Simulation summary

Within RPBE//r²SCAN+rVV10, the reaction 1/2 H2(g) → H(surface) on initially bare Ir(100), after adsorbing 20.4 H per nm² (1.18 nm² cell) (remark: r2SCAN+rVV10 missed its lab check) is found to have an average ΔE of reaction over the coverage range from zero to the present coverage of -0.42 eV and a mean reaction energy between 13.6 nm⁻² and this coverage of -0.20 eV.
The reaction 1/2 S2(g) → S(surface) on initially bare Mo(110), after adsorbing 14.3 S per nm² (0.84 nm² cell) was studied in RPBE//r²SCAN+rVV10 (remark: r2SCAN+rVV10 missed its lab check; a rebuilt layer, which a real surface needn't reach), where its average ΔE of reaction over the coverage range from zero to the present coverage equals -2.04 eV and its mean reaction energy between 10.7 nm⁻² and this coverage equals -0.62 eV.
The reaction HF(g) → HF(surface, split or whole) on (001) surface of hydroxylated monoclinic HfO2, 7.6 bridging OH groups per nm², following adsorption of 7.6 HF per nm² (1.05 nm^2 surface supercell) was studied in RPBE//r²SCAN+rVV10 (remark: not checked against measurements; a rebuilt layer, which a real surface needn't reach), where its average ΔE of reaction over the coverage range from zero to the present coverage equals -0.73 eV and its mean reaction energy between 5.7 nm⁻² and this coverage equals -0.51 eV.
The reaction HI(g) → I(surface) + 1/2 H2(g) on bare Al(110) following iodine adsorption, 13.3 × 10¹⁴ cm⁻² I added (0.90 nm^2 surface supercell) was studied in rev-vdW-DF2//r²SCAN+rVV10 (remark: r2SCAN+rVV10 missed its lab check; a rebuilt layer, which a real surface needn't reach), where its average ΔE of reaction over the coverage range from zero to the present coverage equals -1.18 eV.
Within r²SCAN+rVV10, the reaction 1/2 H2(g) → H(surface) on initially bare Si(100), with buckled dimers (p(2×2)), after adsorbing 1.7 H per nm² (1.18 nm² cell) (remark: this method missed its lab check on metals) is found to have an average ΔE of reaction over the coverage range from zero to the present coverage of -1.05 eV.
Within rev-vdW-DF2//r²SCAN+rVV10, the reaction O(g) → O(surface) on bare Cu(110) following oxygen adsorption, 16.7 × 10¹⁴ cm⁻² O added (0.72 nm^2 surface supercell) (remark: r2SCAN+rVV10 missed its lab check; a rebuilt layer, which a real surface needn't reach; r2SCAN+rVV10's magnetism here may be an artefact) is found to have an average ΔE of reaction over the coverage range from zero to the present coverage of -4.57 eV.
Within r²SCAN+rVV10, the reaction NH2(surface) + 1/2 F2(g) → F(surface) + 1/2 N2(g) + H2(g) on AlN(10-10), with one NH2 on each top Al and one H on each top N, after replacing 2.2 NH2 per nm² by F (0.93 nm^2 surface supercell) (remark: not checked against measurements) is found to have an average ΔE of reaction over the coverage range from zero to the present coverage of -3.27 eV.
The reaction O(surface) + F2(g) → 2 F(surface) + 1/2 O2(g) on initially bare C-type (bixbyite) In2O3(111) after 2-for-1 substitution of F for O at 0.6 O sites per square nanometer (1.78 nm^2 surface supercell) was studied in r²SCAN+rVV10 (remark: not checked against measurements), where its average ΔE of reaction over the coverage range from zero to the present coverage equals -5.49 eV.
The reaction Cl(g) → Cl(surface) on Cl-covered RuAl(110) at a coverage of 12.0 Cl atoms/nm², starting from the clean surface (1.00 nm^2 surface supercell) was studied in r²SCAN+rVV10 (remark: this method missed its lab check; a rebuilt layer, which a real surface needn't reach; r2SCAN+rVV10's magnetism here may be an artefact), where its average ΔE of reaction over the coverage range from zero to the present coverage equals -3.45 eV.
The reaction Cl(g) → Cl(surface) on bare Pt(110) following chlorine adsorption, 6.9 × 10¹⁴ cm⁻² Cl added (0.87 nm^2 surface supercell) was studied in r²SCAN+rVV10 (remark: this method missed its lab check; its electronic state is in doubt; r2SCAN+rVV10's magnetism here may be an artefact), where its average ΔE of reaction over the coverage range from zero to the present coverage equals -3.24 eV.
The reaction Cl(g) → Cl(surface) on Cl-adsorbed Ge(100) (θ = 12.5 Cl/nm², clean starting surface: p(2×2), buckled dimers) (1.28 nm^2 surface supercell) was studied in r²SCAN+rVV10 (remark: this method missed its lab check on metals; a rebuilt layer, which a real surface needn't reach), where its average ΔE of reaction over the coverage range from zero to the present coverage equals -3.11 eV.
Within RPBE//r²SCAN+rVV10, the reaction OH(surface) + 1/2 F2(g) → F(surface) + 1/2 O2(g) + 1/2 H2(g) on low (α) cristobalite SiO2(101) with 4.9 nm⁻² single silanols, after F substitution of 3.7 nm⁻² OH (1.63 nm^2 surface supercell) (remark: not checked against measurements) is found to have an average ΔE of reaction over the coverage range from zero to the present coverage of -0.75 eV.
Within RPBE//r²SCAN+rVV10, the reaction OH(surface) + 1/2 F2(g) → F(surface) + 1/2 O2(g) + 1/2 H2(g) on restructured amorphous Al2O3 bearing OH groups, of which 3.6 per nm² have been replaced with fluorine (1.11 nm^2 surface supercell) (remark: not checked against measurements; a rebuilt layer, which a real surface needn't reach; one patch of a glass that a learned potential made) is found to have an average ΔE of reaction over the coverage range from zero to the present coverage of -0.78 eV.
Within HSE06//r²SCAN+rVV10, the reaction HCl(g) → HCl(surface, split or whole) on initially bare (110)-oriented rutile TiO2 after a surface uptake of 2.6 × 10¹⁴ HCl/cm² (1.15 nm^2 surface supercell) (remark: not checked against measurements; sensitive to the slab's thickness) is found to have an average ΔE of reaction over the coverage range from zero to the present coverage of -1.05 eV and a mean reaction energy between 1.7 nm⁻² and this coverage of -0.80 eV.
Within HSE06//r²SCAN+rVV10, the reaction OH(surface) + HF(g) → F(surface) + H2O(g) on hydroxylated monoclinic ZrO2 (-111) slab, 4.5 bridging OH per nm², 3.0 OH per nm² replaced by F (1.33 nm^2 surface supercell) (remark: not checked against measurements) is found to have an average ΔE of reaction over the coverage range from zero to the present coverage of -0.54 eV and a mean reaction energy between 1.5 nm⁻² and this coverage of -0.51 eV.
The reaction HCl(g) → HCl(surface, split or whole) on GaN(10-10) slab with 4.1 HCl per nm² adsorbed on its originally bare surface (0.99 nm^2 surface supercell) was studied in rev-vdW-DF2//r²SCAN+rVV10 (remark: not checked against measurements), where its average ΔE of reaction over the coverage range from zero to the present coverage equals -2.98 eV and its mean reaction energy between 3.0 nm⁻² and this coverage equals -3.07 eV.
The reaction S(surface) + O2(g) → 2 O(surface) + 1/2 S2(g) on one-layer-thick MoS2 with 5.7 × 10¹⁴ S atoms/cm² each replaced by 2 O (1.40 nm^2 surface supercell) was studied in r²SCAN+rVV10 (remark: not checked against measurements; a rebuilt layer, which a real surface needn't reach), where its average ΔE of reaction over the coverage range from zero to the present coverage equals -1.67 eV.
Within rev-vdW-DF2//r²SCAN+rVV10, the reaction HCl(g) → Cl(surface) + 1/2 H2(g) on initially bare Ag(111), after adsorbing 4.6 Cl per nm² (0.86 nm² cell) (remark: r2SCAN+rVV10 missed its lab check) is found to have an average ΔE of reaction over the coverage range from zero to the present coverage of -0.82 eV.
Within RPA@PBEsol//r²SCAN+rVV10, the reaction O(surface) + 2 HCl(g) → 2 Cl(surface) + H2O(g) on initially bare rutile SnO2(110), after replacing 2.3 O per nm² by 2 Cl each (1.29 nm² cell) (remark: not checked against measurements; sensitive to the slab's thickness) is found to have an average ΔE of reaction over the coverage range from zero to the present coverage of -2.03 eV.
The reaction HCl(g) → HCl(surface, split or whole) on HCl-modified wurtzite ZnO(10-10) (6.0 molecules/nm² adsorbed on the clean surface) (1.34 nm^2 surface supercell) was studied in (RPA+rSE)@PBEsol//r²SCAN+rVV10 (remark: not checked against measurements), where its average ΔE of reaction over the coverage range from zero to the present coverage equals -1.84 eV.
The reaction O(g) → O(surface) on Si0.5Ge0.5(100) with 19.6 O atoms per nm² adsorbed onto its 2×1 phase of doubly Cl-occupied dimers (one Cl on each atom) (1.23 nm^2 surface supercell) was studied in HSE06//r²SCAN+rVV10 (remark: r2SCAN+rVV10 missed its lab check on metals; a rebuilt layer, which a real surface needn't reach; one random arrangement of the alloy), where its average ΔE of reaction over the coverage range from zero to the present coverage equals -6.43 eV.
The reaction O(surface) + 2 HF(g) → 2 F(surface) + H2O(g) on initially bare amorphous InGaZnO4, after replacing 1.7 O per nm² by 2 F each (1.16 nm² cell) was studied in HSE06//r²SCAN+rVV10 (remark: not checked against measurements; one patch of a glass that a learned potential made), where its average ΔE of reaction over the coverage range from zero to the present coverage equals -1.82 eV and its mean reaction energy between 0.9 nm⁻² and this coverage equals -1.97 eV.
Within rev-vdW-DF2//r²SCAN+rVV10, the reaction H(g) → H(surface) on initially bare InP(110), after adsorbing 4.1 H per nm² (1.47 nm² cell) (remark: r2SCAN+rVV10 missed its lab check on metals) is found to have an average ΔE of reaction over the coverage range from zero to the present coverage of -2.57 eV.
The reaction N(surface) + 3 HCl(g) → 3 Cl(surface) + NH3(g) on reconstructed clean β-Si3N4(0001) surface after replacement of 2.7 N atoms per nm² with 3 Cl each (1.50 nm^2 surface supercell) was studied in RPBE//r²SCAN+rVV10 (remark: not checked against measurements; a rebuilt layer, which a real surface needn't reach; its edge-sharing tetrahedra may be unusually reactive), where its average ΔE of reaction over the coverage range from zero to the present coverage equals -4.07 eV and its mean reaction energy between 2.0 nm⁻² and this coverage equals 2.25 eV.